Calculations on N at the O site near the SiO2-on-GaN polar-face interfaces (SiO2/GaN interface #1 (Ga-polar, (0001)), 0.7 Å on the amorphous SiO2 side, bonded to 2Ga+1Si) with DFT (r2SCAN) (remark: one site in one model; the same calculation in HSE06 missed its lab check) yield an energy of the +1/0 transition level relative to the valence-band edge of GaN of 0.10 eV and an energy of the 0/-1 transition level relative to the valence-band edge of GaN of 1.42 eV.
Calculations on the V_GaH_2 complex near the Al2O3/GaN(0001) interface (interface 1 (Al2O3 on Ga-polar GaN(0001)), 3.4 Å into the GaN) with TASK (remark: one site in one model; one charge is only metastable; includes a wider rearrangement of the stack; the same calculation in HSE06 missed its lab check) yield an energy of the +4/+3 transition level relative to the valence-band edge of GaN of -0.18 eV and an energy of the +1/0 transition level relative to the valence-band edge of GaN of -0.33 eV.
With TASK, we obtain for a N_3≡Sb configuration, Sb substituting for the dangling-bond Si, near the interface of Si3N4 on the polar GaN faces (5.1 Å inside the a-Si3N4 layer, measured from interface 2 with the N-face (000-1) of GaN) (remark: one site in one model; one charge is only metastable; the glass itself may hold the carrier; involves a charge at which the stack's own anions bond to each other; the carrier is trapped on other atoms nearby; the same calculation in HSE06 missed its lab check) an energy of the +2/+1 transition level relative to the valence-band edge of GaN of 0.27 eV and an energy of the +2/0 transition level relative to the valence-band edge of GaN of 0.28 eV.